DFT results

Formula	Case	Theory	Remark	Result
As substituted for one Ta atom 3.3 Å beneath the N-terminated (10-11) surface of ε-TaN	-	r2SCAN+rVV10 on rescaled rev-vdW-DF2 geometries	the same calculation in rev-vdW-DF2 missed its lab check on pure metals	reaction energy of As-for-Ta substitution by AsH3 gas, with 3/2 H2(g) and solid Ta as by-products 4.15 eV
substitutional Nb on one Si site 2.7 Å below the Si-terminated IrSi(011) surface	axes b < a < c	r2SCAN+rVV10 on rescaled rev-vdW-DF2 geometries	the same calculation in rev-vdW-DF2 missed its lab check on pure metals; a whole plane shifted sideways, so it may depend on the slab's size	substitution energy of Nb for Si relative to bulk Nb and bulk Si 0.77 eV
Ti_Cu in a-Cu50Zr50	mean over sites	RPBE on r2SCAN geometries	not checked against measurements; a learned potential made the glass	formation energy of the substitutional atom, bulk Ti and Cu references 0.76 eV
B_W in a-W39Si23N38	mean over sites	RPBE on r2SCAN geometries	not checked against measurements; a learned potential made the glass	formation energy of the substitutional atom, bulk B and W references 0.47 eV